First-principles data

Within HSE06@PBE, the (110) surface of NbNO (I41md) (7.0 Å film) is found to have an electron affinity χ of 3.8 eV.
GeSiN2O(100) surface (P21, No. 4) (t_film = 9.7 Å) was studied in PBE0@PBE, where its electron affinity χ equals 3.1 eV.